O vacancy with added N near the interface of monoclinic HfO2(001) on amorphous SiO2, d = 0.2 Å from interface 1 into m-HfO2; HISS (remark: one site in one model; a metastable level in HSE06; includes a wider rearrangement of the stack; the same calculation in HSE06 missed its lab check); (+1/0) charge transition level above the VBM of monoclinic HfO2 3.44 eV